Relaxed structures from a DFT study of Sn on Ga's site at the Ga core of the Frank partial of vacancy type in GaAs (F-43m)

They can include metastable forms and reference structures, such as a clean host or a free molecule. Learned potentials proposed many of the starting structures, and made any amorphous part.

The defect in the dipole's cell (As308Ga307Sn, charge +1), relaxed in r2SCAN:
616
Lattice="21.3215 -21.2769 -1.8854 20.0624 21.2769 1.9412 0 0 16.0337" pbc="T T T"
Ga 26.288 -11.053 0.031
As 26.289 -8.593 0.035
Ga 28.541 -7.648 0.009
As 33.075 -7.465 0.034
Ga 7.866 -6.637 0.045
As 28.508 -5.231 0.024
Ga 23.994 -4.553 0.044
As 7.916 -4.169 0.034
Ga 30.652 -4.09 0.038
Ga 10.279 -3.616 -0.029
Ga 3.355 -2.955 0.033
As 24.042 -2.118 0.043
Sn 29.558 -1.721 0.039
Ga 26.277 -1.228 0.02
As 3.498 -0.471 0.045
As 19.109 -18.34 0.093
Ga 21.496 -17.579 0.096
As 21.584 -15.116 0.074
Ga 23.941 -14.341 0.062
Ga 16.95 -14.097 0.079
As 23.968 -11.878 0.052
As 17.001 -11.633 0.072
Ga 19.347 -10.949 0.067
Ga 12.431 -10.399 0.08
As 19.376 -8.5 0.065
As 12.446 -7.945 0.092
Ga 21.696 -7.76 0.055
Ga 14.814 -7.388 0.061
Ga 35.28 -6.267 0.053
As 21.698 -5.315 0.055
As 14.848 -4.957 0.063
Ga 17.192 -4.327 0.069
As 35.291 -3.736 0.052
Ga 37.65 -2.847 0.058
As 17.245 -1.908 0.092
Ga 19.556 -1.169 0.071
Ga 12.703 -0.594 0.097
As 37.716 -0.351 0.051
Ga 14.956 2.117 0.219
As 12.602 1.737 0.875
Ga 9.473 7.559 1.787
As 7.359 6.179 1.94
As 14.093 7.652 1.926
As 9.534 10.019 1.877
Ga 11.687 11.319 1.914
Ga 27.46 -14.298 2.037
As 27.473 -11.796 2.043
Ga 29.687 -10.641 2.018
As 29.762 -8.175 2.037
Ga 25.148 -7.778 2.042
As 25.145 -5.324 2.04
Ga 27.403 -4.408 2.031
As 4.506 -3.833 2.035
Ga 6.895 -3.166 2.036
As 27.659 -1.963 2.03
As 7.174 -0.652 2.026
As 34.086 -0.301 2.046
Ga 4.814 0.317 2.023
As 22.983 1.184 2.048
Ga 25.286 1.962 2.033
As 4.97 2.818 2.012
As 32.165 3.495 2.03
Ga 7.377 3.602 2.02
Ga 34.552 4.043 2.028
As 25.299 4.366 2.025
As 18.537 4.526 2.046
Ga 27.641 4.938 2.025
Ga 20.823 5.308 2.028
As 34.655 6.527 2.015
As 27.724 7.368 2.007
As 20.845 7.746 1.995
Ga 30.103 7.871 2.009
Ga 23.158 8.485 1.999
Ga 16.337 8.583 1.965
As 30.125 10.326 2
As 23.187 10.927 1.984
As 16.308 11.025 1.952
Ga 25.527 11.609 1.991
Ga 18.613 11.866 1.966
As 25.563 14.055 1.98
As 18.638 14.323 1.957
Ga 20.979 15.106 1.968
As 21.046 17.565 1.961
As 22.681 -18.407 2.105
Ga 17.944 -17.486 2.097
As 25.118 -15.15 2.069
As 18.065 -15.008 2.083
Ga 20.426 -14.277 2.08
As 20.479 -11.814 2.07
As 13.548 -11.33 2.073
Ga 22.815 -11.049 2.059
Ga 15.901 -10.713 2.076
As 22.839 -8.59 2.055
As 15.923 -8.263 2.077
As 8.96 -7.563 2.057
Ga 18.269 -7.622 2.07
Ga 11.309 -6.96 2.066
Ga 31.905 -6.829 2.057
As 18.293 -5.185 2.074
As 11.325 -4.477 2.072
Ga 20.604 -4.454 2.064
As 31.931 -4.306 2.077
Ga 13.733 -4.113 2.069
Ga 34.085 -2.928 2.052
As 20.676 -2.017 2.07
As 13.707 -1.718 2.078
Ga 22.973 -1.24 2.06
Ga 16.083 -1.074 2.084
Ga 38.957 0.459 2.054
Ga 31.919 1.015 2.075
As 16.257 1.317 2.095
Ga 18.521 2.097 2.065
Ga 13.995 5.259 2.129
As 11.571 4.741 2.539
As 12.746 1.498 3.389
As 10.85 6.879 3.665
Ga 12.897 8.273 3.908
As 12.893 10.707 3.927
As 15.151 14.248 3.946
Ga 26.275 -11.048 4.048
As 26.281 -8.586 4.049
As 12.449 -7.933 4.047
Ga 28.513 -7.597 4.031
As 28.496 -5.195 4.04
Ga 30.545 -3.892 4.042
Ga 3.355 -2.958 4.031
As 3.503 -0.475 4.003
Ga 1.165 0.398 3.998
As 30.534 0.5 4.046
Ga 35.375 0.524 4.046
As 26.405 1.176 4.047
Ga 15.042 2.112 4.031
As 8.555 2.611 4.048
As 35.623 3.054 4.035
Ga 3.751 3.649 3.998
As 28.739 4.129 4.044
As 21.913 4.457 4.04
Ga 31.126 4.496 4.045
Ga 24.217 5.2 4.045
Ga 17.431 5.348 4.048
As 31.213 6.949 4.02
Ga 33.578 7.489 4.023
As 24.271 7.628 4.003
As 17.438 7.781 3.989
Ga 26.61 8.283 3.99
Ga 19.734 8.588 4
As 26.642 10.715 3.989
As 19.748 11.036 3.977
Ga 29.016 11.255 4.002
Ga 15.132 11.768 3.955
Ga 22.075 11.8 3.985
As 22.12 14.256 3.975
Ga 24.474 14.971 3.985
Ga 17.47 15.13 3.959
As 17.506 17.599 3.952
Ga 19.876 18.401 3.96
As 19.972 20.877 3.951
As 19.11 -18.341 4.104
Ga 21.498 -17.582 4.109
As 21.582 -15.119 4.087
Ga 23.938 -14.345 4.077
Ga 16.947 -14.103 4.085
As 23.961 -11.879 4.066
As 17.002 -11.638 4.077
Ga 19.348 -10.949 4.075
Ga 12.438 -10.386 4.062
As 19.381 -8.499 4.072
Ga 21.703 -7.757 4.062
As 33.087 -7.485 4.058
Ga 14.813 -7.367 4.087
Ga 7.859 -6.633 4.061
Ga 35.283 -6.267 4.061
As 21.713 -5.31 4.063
As 14.839 -4.931 4.097
Ga 24.014 -4.551 4.052
Ga 17.188 -4.323 4.08
As 7.901 -4.161 4.065
As 35.288 -3.736 4.058
Ga 37.647 -2.847 4.068
As 24.104 -2.114 4.053
As 17.243 -1.905 4.072
Ga 29.541 -1.699 4.066
Ga 19.552 -1.162 4.064
Ga 26.347 -1.193 4.116
Ga 12.709 -0.787 4.138
As 37.717 -0.351 4.057
As 19.561 1.267 4.095
Ga 21.857 2.025 4.055
As 15.171 4.504 4.09
Ga 10.269 -3.64 4.179
Ga 8.248 0.11 4.15
Ga 11.028 3.089 4.255
As 10.353 -1.222 4.818
Ga 28.622 1.844 4.806
Ga 9.56 7.317 5.79
As 9.6 9.867 5.837
As 7.348 6.142 5.904
As 13.994 7.523 5.942
Ga 11.689 11.293 5.933
As 27.489 -11.808 6.039
Ga 29.716 -10.676 5.96
As 29.775 -8.193 6.007
Ga 31.889 -6.787 6.04
Ga 27.404 -4.391 6.048
As 31.889 -4.266 6.046
As 4.47 -3.848 6.044
Ga 4.667 0.338 6.033
Ga 31.944 0.884 6.043
Ga 25.221 1.929 6.044
As 4.953 2.82 6.002
As 32.157 3.421 6.031
Ga 7.377 3.595 6.021
Ga 34.532 4.029 6.037
As 25.343 4.354 6.031
Ga 27.672 5.072 6.027
Ga 20.806 5.297 6.045
As 34.651 6.516 6.029
As 27.711 7.467 6.014
As 20.857 7.738 6.001
Ga 30.107 7.894 6.018
Ga 16.249 8.515 5.983
Ga 23.167 8.487 6.005
As 30.133 10.344 6.01
As 23.188 10.927 5.991
As 16.283 10.979 5.965
Ga 25.532 11.59 5.999
Ga 18.592 11.844 5.977
As 25.562 14.042 5.992
As 18.628 14.307 5.966
Ga 20.971 15.097 5.975
As 21.044 17.56 5.965
As 22.693 -18.405 6.117
Ga 17.94 -17.485 6.104
As 25.137 -15.15 6.078
As 18.061 -15.006 6.092
Ga 20.422 -14.275 6.088
Ga 27.494 -14.316 6.05
As 20.478 -11.812 6.08
As 13.538 -11.31 6.08
Ga 22.812 -11.045 6.07
Ga 15.899 -10.725 6.081
As 22.84 -8.585 6.067
As 15.926 -8.282 6.079
Ga 25.147 -7.769 6.055
As 8.973 -7.569 6.063
Ga 18.269 -7.626 6.077
Ga 11.359 -7.088 6.079
As 25.149 -5.316 6.058
As 18.293 -5.191 6.079
As 11.411 -4.662 6.086
Ga 20.604 -4.458 6.068
Ga 13.746 -4.009 6.104
Ga 6.837 -3.166 6.067
Ga 34.074 -2.943 6.057
As 20.663 -2.024 6.07
As 27.756 -1.959 6.051
As 13.856 -1.565 6.146
Ga 22.972 -1.254 6.061
Ga 16.204 -1.032 6.093
As 6.925 -0.637 6.086
As 34.131 -0.33 6.051
Ga 38.966 0.456 6.063
As 22.947 1.172 6.053
As 16.057 1.37 6.137
Ga 18.387 2.113 6.083
As 18.508 4.538 6.073
Ga 13.897 5.074 6.076
As 12.109 3.43 6.387
As 10.382 -1.186 7.345
Ga 28.62 1.842 7.277
As 10.707 6.857 7.847
Ga 12.832 8.194 7.941
As 12.879 10.656 7.942
Ga 26.288 -11.046 8.047
Ga 28.539 -7.622 8.026
As 28.513 -5.209 8.041
Ga 10.279 -3.616 7.988
Ga 3.355 -2.955 8.05
Ga 29.567 -1.691 8.049
Ga 26.364 -1.208 8.037
Ga 8.334 0.206 7.966
Ga 1.164 0.399 8.038
As 30.539 0.511 8.04
As 26.406 1.167 8.035
As 8.586 2.819 8.048
As 35.62 3.05 8.041
Ga 3.771 3.651 8.008
As 28.738 4.134 8.014
As 21.922 4.454 8.042
Ga 31.127 4.491 8.019
Ga 24.222 5.202 8.017
As 31.213 6.947 8.019
Ga 33.574 7.503 8.026
As 24.269 7.629 8.015
As 17.447 7.781 7.984
Ga 26.609 8.28 8.035
Ga 19.74 8.586 7.994
As 26.639 10.712 8.014
As 19.749 11.033 7.983
Ga 29.01 11.254 8.012
Ga 15.112 11.755 7.96
Ga 22.073 11.795 7.992
As 15.145 14.243 7.956
As 22.111 14.249 7.982
Ga 24.461 14.96 7.989
Ga 17.466 15.128 7.967
As 17.507 17.6 7.96
Ga 19.882 18.404 7.968
As 19.997 20.881 7.959
As 19.109 -18.34 8.109
Ga 21.496 -17.578 8.112
As 21.584 -15.116 8.091
Ga 23.941 -14.339 8.079
Ga 16.949 -14.096 8.096
As 23.969 -11.876 8.069
As 17.003 -11.632 8.089
Ga 19.348 -10.947 8.084
Ga 12.431 -10.398 8.096
As 26.292 -8.586 8.052
As 19.38 -8.497 8.081
As 12.447 -7.944 8.108
Ga 21.701 -7.754 8.071
As 33.07 -7.454 8.05
Ga 14.816 -7.387 8.078
Ga 7.866 -6.637 8.062
Ga 35.275 -6.261 8.07
As 21.709 -5.308 8.072
As 14.849 -4.956 8.08
Ga 24.007 -4.545 8.061
Ga 17.194 -4.326 8.086
As 7.916 -4.169 8.051
Ga 30.556 -3.889 8.056
As 35.279 -3.733 8.069
Ga 37.641 -2.848 8.074
As 24.109 -2.11 8.06
As 17.249 -1.908 8.109
Ga 19.562 -1.169 8.088
Ga 12.702 -0.594 8.114
As 3.498 -0.471 8.062
As 37.713 -0.352 8.068
Ga 35.367 0.522 8.063
As 19.569 1.261 8.055
Ga 21.863 2.021 8.057
As 15.112 4.52 8.119
Ga 17.386 5.351 8.082
Ga 14.956 2.117 8.236
Ga 10.73 4.349 8.164
As 12.602 1.737 8.89
Ga 9.472 7.563 9.804
As 14.096 7.65 9.943
As 9.534 10.024 9.894
Ga 11.685 11.329 9.931
Ga 29.687 -10.632 10.033
As 29.762 -8.165 10.049
Ga 27.405 -4.398 10.045
As 27.733 -1.964 10.041
As 7.173 -0.653 10.043
Ga 4.815 0.317 10.04
Ga 31.887 1.006 10.044
Ga 25.29 1.969 10.044
As 4.97 2.818 10.029
As 32.161 3.486 10.037
Ga 7.377 3.604 10.037
Ga 34.547 4.04 10.041
As 25.301 4.372 10.04
Ga 27.645 4.937 10.036
Ga 20.823 5.308 10.044
As 7.36 6.181 9.957
As 34.654 6.525 10.031
As 27.726 7.368 10.023
As 20.845 7.746 10.011
Ga 30.103 7.874 10.024
Ga 23.158 8.486 10.016
Ga 16.338 8.583 9.982
As 30.125 10.328 10.017
As 23.187 10.928 10.001
As 16.309 11.025 9.969
Ga 25.526 11.61 10.007
Ga 18.614 11.867 9.983
As 25.563 14.056 9.997
As 18.639 14.322 9.974
Ga 20.979 15.105 9.985
As 21.047 17.565 9.978
As 22.682 -18.406 10.121
Ga 17.944 -17.485 10.112
As 25.119 -15.149 10.086
As 18.065 -15.008 10.099
Ga 20.426 -14.276 10.096
Ga 27.46 -14.295 10.053
As 20.48 -11.813 10.087
As 27.474 -11.792 10.059
As 13.549 -11.33 10.09
Ga 22.815 -11.047 10.075
Ga 15.901 -10.712 10.092
As 22.841 -8.588 10.072
As 15.924 -8.262 10.093
Ga 25.15 -7.774 10.058
As 8.96 -7.563 10.074
Ga 18.271 -7.62 10.086
Ga 11.309 -6.96 10.083
Ga 31.892 -6.79 10.058
As 25.149 -5.32 10.06
As 18.297 -5.184 10.091
As 11.325 -4.477 10.089
Ga 20.609 -4.452 10.079
As 31.89 -4.273 10.064
Ga 13.733 -4.113 10.085
As 4.506 -3.834 10.052
Ga 6.895 -3.166 10.053
Ga 34.059 -2.928 10.066
As 20.691 -2.016 10.081
As 13.707 -1.718 10.093
Ga 22.995 -1.244 10.066
Ga 16.082 -1.074 10.098
As 34.071 -0.299 10.059
Ga 38.957 0.458 10.069
As 22.989 1.182 10.063
As 16.258 1.317 10.111
Ga 18.522 2.097 10.08
As 18.537 4.526 10.062
Ga 13.995 5.257 10.146
As 11.571 4.742 10.556
As 12.746 1.498 11.405
As 10.85 6.879 11.68
Ga 12.898 8.273 11.923
As 12.895 10.706 11.938
Ga 28.513 -7.596 12.045
As 33.087 -7.484 12.048
Ga 3.355 -2.958 12.048
Ga 29.543 -1.699 11.977
Ga 26.346 -1.197 11.995
As 3.503 -0.475 12.019
Ga 1.165 0.398 12.014
As 30.534 0.501 12.048
Ga 35.373 0.524 12.049
Ga 15.042 2.111 12.047
As 35.623 3.054 12.048
Ga 3.751 3.65 12.015
Ga 31.126 4.496 12.048
As 31.213 6.95 12.034
Ga 33.579 7.489 12.037
As 24.271 7.627 12.02
As 17.439 7.781 12.006
Ga 26.609 8.285 12.004
Ga 19.734 8.588 12.017
As 26.642 10.716 12.005
As 19.749 11.036 11.994
Ga 29.016 11.255 12.019
Ga 15.133 11.77 11.971
Ga 22.075 11.8 12.002
As 15.151 14.249 11.96
As 22.121 14.255 11.992
Ga 24.474 14.971 12.002
Ga 17.47 15.13 11.975
As 17.505 17.599 11.965
Ga 19.875 18.401 11.976
As 19.972 20.878 11.967
As 19.11 -18.34 12.12
Ga 21.498 -17.582 12.125
As 21.582 -15.119 12.104
Ga 23.938 -14.344 12.093
Ga 16.949 -14.101 12.101
As 23.961 -11.879 12.082
As 17.003 -11.637 12.094
Ga 26.275 -11.048 12.064
Ga 19.349 -10.948 12.091
Ga 12.438 -10.387 12.079
As 26.281 -8.586 12.066
As 19.381 -8.498 12.089
As 12.449 -7.934 12.064
Ga 21.703 -7.757 12.079
Ga 14.813 -7.367 12.103
Ga 7.859 -6.634 12.078
Ga 35.283 -6.266 12.075
As 21.713 -5.31 12.081
As 28.495 -5.193 12.057
As 14.838 -4.931 12.113
Ga 24.014 -4.551 12.068
Ga 17.188 -4.323 12.095
As 7.901 -4.162 12.082
Ga 30.544 -3.889 12.065
As 35.288 -3.736 12.062
Ga 37.647 -2.847 12.08
As 24.103 -2.114 12.078
As 17.243 -1.905 12.084
Ga 19.552 -1.162 12.071
As 37.716 -0.351 12.071
As 26.398 1.173 12.061
As 19.561 1.267 12.11
Ga 21.857 2.026 12.067
As 8.555 2.612 12.065
As 28.739 4.13 12.06
As 15.172 4.503 12.107
As 21.913 4.457 12.055
Ga 24.218 5.199 12.061
Ga 17.431 5.348 12.065
Ga 10.269 -3.64 12.195
Ga 12.709 -0.787 12.154
Ga 8.248 0.11 12.167
Ga 11.028 3.089 12.271
As 10.353 -1.222 12.835
Ga 28.618 1.839 12.801
Ga 9.56 7.316 13.805
As 9.6 9.867 13.849
As 7.348 6.142 13.919
Ga 11.689 11.293 13.94
Ga 29.717 -10.685 13.974
As 29.775 -8.204 14.019
Ga 31.902 -6.825 14.043
As 31.93 -4.299 14.032
Ga 4.667 0.337 14.049
Ga 31.97 0.901 14.019
As 4.953 2.82 14.019
As 32.162 3.433 14.039
Ga 7.377 3.595 14.037
As 25.342 4.349 14.047
Ga 27.668 5.077 14.039
As 34.653 6.519 14.044
As 13.994 7.522 13.957
As 27.71 7.47 14.029
As 20.857 7.737 14.018
Ga 30.107 7.891 14.033
Ga 16.249 8.515 14
Ga 23.167 8.486 14.022
As 30.133 10.342 14.026
As 23.188 10.926 14.009
As 16.283 10.979 13.981
Ga 25.532 11.589 14.016
Ga 18.592 11.844 13.994
As 25.562 14.041 14.009
As 18.628 14.307 13.982
Ga 20.971 15.097 13.991
As 21.044 17.56 13.981
As 22.693 -18.406 14.133
Ga 17.942 -17.484 14.121
As 25.136 -15.151 14.094
As 18.062 -15.006 14.109
Ga 20.422 -14.276 14.105
Ga 27.494 -14.319 14.066
As 20.477 -11.813 14.096
As 27.488 -11.812 14.054
As 13.537 -11.312 14.096
Ga 22.811 -11.046 14.086
Ga 15.898 -10.727 14.098
As 22.837 -8.587 14.084
As 15.924 -8.283 14.095
Ga 25.145 -7.773 14.071
As 8.973 -7.57 14.08
Ga 18.267 -7.627 14.093
Ga 11.358 -7.089 14.096
As 25.145 -5.32 14.078
As 18.289 -5.193 14.095
As 11.411 -4.662 14.103
Ga 20.599 -4.46 14.083
Ga 27.401 -4.4 14.063
Ga 13.746 -4.009 14.12
As 4.47 -3.848 14.061
Ga 6.837 -3.167 14.083
Ga 34.1 -2.94 14.071
As 20.648 -2.025 14.081
As 27.677 -1.958 14.067
Ga 22.95 -1.25 14.068
Ga 16.205 -1.032 14.107
As 6.925 -0.637 14.103
As 34.142 -0.328 14.065
Ga 38.966 0.457 14.077
As 22.94 1.174 14.069
Ga 25.215 1.922 14.061
Ga 18.386 2.112 14.098
Ga 34.539 4.034 14.05
As 18.508 4.537 14.089
Ga 13.898 5.074 14.092
Ga 20.806 5.297 14.061
As 13.856 -1.566 14.162
As 16.057 1.37 14.153
As 12.11 3.43 14.403
Ga 28.585 1.861 15.272
As 10.383 -1.187 15.361
As 10.707 6.855 15.862
Ga 8.334 0.206 15.983
Ga 3.771 3.65 16.024
As 28.73 4.142 16.03
Ga 31.124 4.487 16.036
Ga 24.223 5.198 16.034
As 31.212 6.944 16.037
Ga 33.573 7.501 16.043
As 24.269 7.626 16.032
As 17.447 7.78 16.001
Ga 12.831 8.194 15.955
Ga 19.74 8.586 16.011
As 12.877 10.657 15.953
As 26.639 10.711 16.031
As 19.749 11.033 16
Ga 29.01 11.253 16.029
Ga 15.112 11.754 15.976
Ga 22.073 11.795 16.009
As 15.145 14.242 15.97
As 22.111 14.249 15.999
Ga 24.461 14.96 16.006
Ga 17.467 15.128 15.983
As 17.508 17.6 15.974
Ga 19.882 18.404 15.984
As 19.997 20.881 15.975
Ga 1.163 0.399 16.054
Ga 35.373 0.527 16.079
As 30.584 0.633 16.055
As 26.392 1.151 16.056
As 19.566 1.261 16.073
Ga 21.859 2.023 16.075
As 8.586 2.818 16.065
As 35.621 3.054 16.057
As 15.112 4.521 16.136
As 21.921 4.455 16.059
Ga 17.386 5.35 16.099
Ga 26.608 8.28 16.052
Ga 10.732 4.347 16.181
